Simulation summary

* Hf2RhSi2 (space group P4/mbm, #127): r2SCAN states at the Fermi level 0.45 per eV per atom